PBEsol gives V8Sn(101) surface (space group I4/mmm) (thickness t = 8.6 Å) a surface formation energy of 2.4 J/m2. r²SCAN+D3(BJ)-ATM gives a Ta-on-Nb substitution (site 1 of 2) in a sheet of Nb2Se3 (sublattice concentration 1/14) (remark: doubtful) a workfunction of 5.3 eV.